{"formula": "diamond cubic Si", "sg": "Fd-3m", "case": "Au on Si's site next to interstitial Fe, charge -1, spin 2, about Cs symmetry, nucleus: Si with 4 Si at 2.36 Å, 6.05 Å from the atom with the most spin, mean of 2 alike", "xc": "hybrid DFT (HSE06)", "remark": "the ground state is unsure", "local spin population from Voronoi analysis [electrons]": 0.019, "site-projected net spin of s character (PAW sphere) [electrons]": 0.002, "p contribution to the site's PAW-sphere spin magnetisation [electrons]": 0.007, "d contribution to the site's PAW-sphere spin magnetisation [electrons]": 0.001}
{"formula": "4H-SiC", "case": "C–C complex (C_{Si}–Cᵢ), 4H polytype, charge -1, spin 1/2, on the quasi-cubic site of Si, about Cs symmetry, nucleus: Si with 4 C at 1.83 to 1.89 Å, 2.67 Å from the atom with the most spin, mean of 2 alike", "xc": "r2SCAN on HSE06 geometries", "local spin population from Voronoi analysis [electrons]": 0.031}
{"formula": "monoclinic HfO₂", "sg": "No. 14", "case": "Mg–Sc complex (Mg_{Hf}–Sc_{Hf}), charge 0, spin 1/2, about C1 symmetry, nucleus: O with 1 O at 1.33 Å, 1 Sc at 2.28 Å, 1 Hf at 2.30 Å and 1 Mg at 2.44 Å, with the most spin", "xc": "r2SCAN on HSE06 geometries", "local spin population from Voronoi analysis [electrons]": 0.397}